Task: estimate the r2SCAN result for the (111) surface of tetragonal YHfAu$_{6}$ in P4mm, no. 99.
Answer: E$_{surf}$ 1.10 J/m²

Task: estimate the r2SCAN result for the (110) surface of tetragonal Zr$_{4}$TiAgIn$_{2}$ in I4/mcm, no. 140.
Answer: WF 3.78 eV

Task: estimate the r2SCAN result for Na3Lu4YAg2O10 in P-3m1.
Answer: E$_{f}$ -2.81 eV/atom

Q: What does HSE06 give for cubic Mg$_{15}$RuS$_{16}$ in Im$\bar{3}$m, no. 229?
A: The theoretical fundamental gap including spin–orbit effects is 2.82 eV.

Task: estimate the r2SCAN+U result for tetragonal Sr$_{6}$MgCo$_{2}$WO$_{14}$ in P4/n, no. 85.
Answer: E$_{f}$ -2.55 eV/atom

Task: estimate the r2SCAN result for orthorhombic Sr$_{23}$HgZr$_{4}$O$_{32}$ in Amm2, no. 38.
Answer: mass density 4.90 g cm⁻³, energy relative to the most stable decomposition products 37 meV atom⁻¹ and cohesive energy of the solid 5.66 eV/atom

Q: What does r2SCAN give for the (10$\bar{1}$) surface of monoclinic ScZr$_{2}$Ni$_{2}$ in C2/m, no. 12 (nonmagnetic calculation)?
A: The E$_{surf}$ is 1.61 J/m².

Q: What does the study of adsorption in HSE06 (starting from r2SCAN's structures) give for the (0001) surface of MgHfO3 in R-3 (slab: large)?
A: The adsorption energy E$_{ads}$ of OH calculated with the HSE06 hybrid functional is 2.18 eV.

Task: estimate the r2SCAN result for orthorhombic Pd$_{19}$Tl$_{5}$ in Pmm2, no. 25.
Answer: mass density 12.92 g cm⁻³, energy relative to the most stable decomposition products 31 meV atom⁻¹, cohesive energy of the solid 3.86 eV/atom and total density of states (TDOS) at E$_{F}$ 0.58 per eV per atom

Task: estimate the r2SCAN result for Y6TaO12 in R-3.
Answer: atomic volume 13.5 Å^3/atom

Q: What does r2SCAN give for Li12SiCl16 in I-43m?
A: The mass density is 2.06 g cm⁻³, the energy relative to the most stable decomposition products is 71 meV atom⁻¹ and the cohesive energy of the solid is 3.42 eV/atom.

Q: What does r2SCAN+rVV10 give for tetragonal RbCu$_{2}$TaSe$_{4}$ in I$\bar{4}$m2, no. 119?
A: The average surface energy of the equilibrium crystal shape is 0.27 J/m², the surface area fraction of the dominant form on the equilibrium crystal shape is 80 %, the flatness of the Wulff construction is 1, the particle elongation (Gibbs–Wulff construction) is 2.31 and the 5 nm particle formation energy is -0.742 eV/atom.

Task: estimate the r2SCAN result for monoclinic NH$_{4}$Cu$_{2}$Mg$_{2}$Cl$_{7}$ in Pc, no. 7.
Answer: theoretical smallest direct band-gap energy E$_{g}$,dir 2.59 eV

Q: What does r2SCAN give for Mo3B4 in Immm?
A: The mass density is 8.18 g cm⁻³, the energy relative to the most stable decomposition products is 61 meV atom⁻¹, the cohesive energy of the solid is 6.38 eV/atom and the total density of states (TDOS) at E$_{F}$ is 0.42 per eV per atom.

Task: estimate the HSE06 result for orthorhombic Zn$_{3}$CrN$_{4}$ in Pmn2$_{1}$, no. 31.
Answer: theoretical smallest direct band-gap energy E$_{g}$,dir 2.67 eV, mass density 5.56 g cm⁻³ and energy relative to the most stable decomposition products 182 meV atom⁻¹

Task: estimate the r2SCAN result for the (11$\bar{2}$0) surface of hexagonal RbNbTe$_{2}$ in P6$_{3}$/mmc, no. 194.
Answer: E$_{surf}$ 0.26 J/m²

Q: What does r2SCAN+rVV10 give for cubic Cd$_{32}$O$_{31}$F in Pm$\bar{3}$m, no. 221 (nonmagnetic calculation)?
A: The theoretical band gap E$_{g}$ is 0.00 eV.

Task: estimate the r2SCAN+rVV10 result for Cd31RhTe24Se8 in Cmm2.
Answer: mass density 5.77 g cm⁻³, energy relative to the most stable decomposition products 40 meV atom⁻¹, cohesive energy of the solid 2.54 eV/atom and total density of states (TDOS) at E$_{F}$ 0.00 per eV per atom

Q: What does r2SCAN give for rhombohedral BiMg$_{2}$ScO$_{6}$ in R3, no. 146?
A: The magnetic moment per atom is 0.00 μ_B/atom.

Q: What does r2SCAN give for hexagonal CaZnSi in P6$_{3}$/mmc, no. 194?
A: The E$_{f}$ is -0.53 eV/atom.

Q: What does r2SCAN+rVV10, against HSE06's band edges give for phosphorus replacing sulfur in tetragonal Ga$_{2}$S$_{3}$ in P$\bar{4}$m2, no. 115?
A: The acceptor ionisation energy (E$_{A}$ − E$_{V}$) is 1.04 eV, the deepest defect energy level (above the VBM or below the CBM, whichever is closer) is 1.04 eV, the peak emission energy E$_{em}$ of the defect is 1.46 eV and the classical energy barrier to non-radiative capture at the defect is 0.72 eV.

Q: What does r2SCAN give for the (11$\bar{2}$0) surface of trigonal MnAg$_{3}$In$_{2}$ in P$\bar{3}$m1, no. 164?
A: The E$_{surf}$ is 0.73 J/m².

Task: estimate the RPBE result for the (0001) surface of Pt9Au6B2 in P31m (slab: large).
Answer: DFT (RPBE) adsorption energy for C* 4.83 eV, RPBE-calculated adsorption energy E$_{ads}$ for CH$_{3}$ 1.24 eV and RPBE adsorption energy of C relative to that of CH$_{3}$ 3.59 eV

Task: estimate the r2SCAN+rVV10 result for the (100) surface of wakefieldite (YVO$_{4}$).
Answer: E$_{surf}$ 0.79 J/m²